Simulation summary

When a (100)-oriented surface of Sr2Pd2Ga (space group Immm, no. 71) (8.6 Å slab) is calculated with r2SCAN meta-GGA, the surface formation energy is 0.8 J/m².

When a (10-10)-oriented surface of Sc3RhAl3Si2 (space group P-62m, no. 189) (5.7 Å slab) is calculated with vdW-DF-cx (remark: doubtful: it includes the strain energy of another functional's geometry), the surface formation energy is 1.9 J/m².

When Ag2Cu3 (space group P4/mmm, no. 123) is calculated with MACE-MPA-0 (machine-learned potential), the formation energy is 0.1 eV atom⁻¹.

We ran DFT (PBEsol) on a neutral Al vacancy (4-fold site) in IrAl6Si2 (space group P31m) (27-atom cell, from the pure elements) and found that its formation enthalpy is 1.8 eV.